First-principles data

Calculations on trigonal Mo$_{4}$SSe$_{7}$ (#156) with DFT (PBE) yield a calculated E$_{g}$^dir of 0.993 eV.

With DFT (PBE), we obtain for orthorhombic SnSi$_{2}$O$_{6}$ (#21) an a of 5.241 angstrom, a b-axis length of 9.611 angstrom, a length of lattice vector c of 5.910 angstrom, a volumetric mass density of 3.022 g/cc and a mean NN distance of 1.661 angstrom.

Calculations on ScTiN2 (P4mm) with LAK (remark: doubtful: it includes the strain energy of another functional's geometry) yield a total energy with respect to the P4/mmm configuration with 22% unlike-atom pairs of 3.272 meV/atom.

Calculations on orthorhombic PbIn$_{2}$O$_{4}$ (#40) with HSE06@PBE yield a calculated VBM–CBM gap of 3.55 eV.